When a surface Cu atom (bonded to 9 Cu, and to Ge of the adsorbate; level with the adsorbate-free surface's top heavy atom; one of 3 alike) beside reacted GeCl2 (split into Ge (on Cu) and 2 × Cl (on Cu)) on adsorbate-free Cu(111) (coverage = 1.14/nm2) is calculated with PBEsol ΔSCF on r2SCAN+rVV10 geometries (remark: its lab check passed, but had no case like this; other products may be lower), the Cu 2p3/2 core-level binding energy relative to EF (calibrated against one experimental peak) is 932.96 eV and the Cu 2p3/2 CLS relative to the substrate component is 0.15 eV.